## clean TiN(100), surface Ti atom (bonded to 5 N, and to S of the adsorbate; 0.1 Å below the adsorbate-free surface's top heavy atom) beside intact adsorbed SO2, coverage 0.86 per nm²
r²SCAN+rVV10 results
Ti-N bond length (min): 2.07 Å
longest Ti–N bond: 2.17 Å
Ti(surface)-S(adsorbate) bond distance: 2.59 Å